orthorhombic Cr3SiO8 in Pmmm, orthorhombic, under uniaxial strain of +0.8% in the [001] direction | GGA-PBE | density of states within about 0.4 eV of the Fermi level 0.319 states/eV per atom | spin polarisation near the Fermi level 99.40 % | largest spin moment on one atom 1.769 μB | energy relative to the unstrained cell 0.764 meV/atom | uniaxial stress, positive in tension 3.453 GPa
LaRu4P12 in Im-3, -1.5% biaxial strain in the (001) plane, other dimensions held | GGA-PBE | density of states within about 0.4 eV of the Fermi level 0.172 states/eV per atom | energy relative to the unstrained cell 9.049 meV/atom | mean in-plane stress, positive in tension -6.362 GPa
orthorhombic NbIr2RuO8 in Cmm2, orthorhombic, +1.6% [001] uniaxial strain, lateral dimensions fixed | GGA-PBE | density of states within about 0.4 eV of the Fermi level 0.428 states/eV per atom | spin polarisation near the Fermi level -3.73 % | largest spin moment on one atom 0.422 μB | energy relative to the unstrained cell 3.603 meV/atom | uniaxial stress, positive in tension 6.682 GPa
Pb8C7Ge in P3m1 | r2SCAN+rVV10 | density of states within about 0.4 eV of the Fermi level 0.208 states/eV per atom
PdSe in P42/m, -1.2% uniaxial strain along [110] | GGA-PBEsol | density of states within about 0.4 eV of the Fermi level 0.223 states/eV per atom | energy relative to the unstrained cell 0.638 meV/atom | uniaxial stress, positive in tension -0.804 GPa
monoclinic BiInAu10 in C2, monoclinic, -1.5% (100) biaxial strain, out-of-plane dimension fixed | GGA-PBE | density of states within about 0.4 eV of the Fermi level 0.285 states/eV per atom | energy relative to the unstrained cell 7.078 meV/atom | mean in-plane stress, positive in tension -4.103 GPa
trigonal SnSi11 in P3m1, trigonal | GGA-PBEsol | density of states within about 0.4 eV of the Fermi level 0.082 states/eV per atom
orthorhombic AuNaO in Pnma, orthorhombic, under 8 GPa pressure | GGA-PBE | density of states within about 0.4 eV of the Fermi level 0.170 states/eV per atom
monoclinic Mo3WTe8 in Pm, monoclinic, under 4 GPa pressure | DFT-LDA | density of states within about 0.4 eV of the Fermi level 0.329 states/eV per atom
Y3Au4 in R-3 | DFT-LDA | density of states within about 0.4 eV of the Fermi level 0.622 states/eV per atom
hexagonal MoWTaAs3 in P-6m2, hexagonal, with the lattice vectors of TaWMoP3 | vdW-DF-cx | density of states within about 0.4 eV of the Fermi level 0.407 states/eV per atom
hexagonal W3NbSe8 in P-6m2, hexagonal, with the lattice vectors of NbW3S8 | rev-vdW-DF2 | density of states within about 0.4 eV of the Fermi level 0.234 states/eV per atom
orthorhombic CdTe5 in Pmna, orthorhombic | optB88-vdW | density of states within about 0.4 eV of the Fermi level 0.509 states/eV per atom
kappa-phase W4Hf9S, (0001) biaxial strain, ε = -2% | GGA-PBEsol | density of states within about 0.4 eV of the Fermi level 0.843 states/eV per atom | energy relative to the unstrained cell 9.917 meV/atom | mean in-plane stress, positive in tension -3.942 GPa
monoclinic TaHfC2 in C2/m, monoclinic, C2/m atomic arrangement | DFT-LDA | density of states within about 0.4 eV of the Fermi level 0.265 states/eV per atom
orthorhombic Au3PdSr2Ge4 in I2_12_12_1, orthorhombic | GGA-PBEsol | density of states within about 0.4 eV of the Fermi level 0.395 states/eV per atom | energy relative to the C222 order 1.553 meV/atom